Calculated properties

Task: estimate the SevenNet-0 (machine-learned potential) result for Nb12 O33 W1 (C2) (+1% (100) biaxial strain, out-of-plane dimension fixed).
Answer: strain energy per atom 2.890 meV per atom and mean biaxial stress (tension positive) 3.112 GPa

Q: What does optB88-vdW give for B1 C2 Ca3 La6 Pb3 (C2/m) (remark: doubtful: it includes the strain energy of another functional's geometry)?
A: The ΔH$_f$ is -0.4 eV per atom.

Task: estimate the PBEsol+D3 result for C7H7ClO4 (P-1) (remark: doubtful: it includes the strain energy of another functional's geometry).
Answer: ΔH$_f$ -0.5 eV per atom

Q: What does MS1 give for Ge1 S4 Si1 (I$\bar{4}$)?
A: The conduction-band effective mass is 1.04 m_e.